First-principles data

- C5GeSi6 (Cm): revTPSS (remark: doubtful: it includes the strain energy of another functional's geometry) formation energy -0.1 eV atom⁻¹
- Si2Zr (Cmcm): PBEsol maximum first-shell bond length around silicon 2.952 Å
- AlAsCd3Ni3 (Pmm2), at p = 7.5 GPa: PBEsol average DOS within approximately ±0.2 eV of the Fermi level 0.350 states/eV per atom
- Al7Ni (Cmmm): PBE maximum first-shell bond length around aluminum 3.097 Å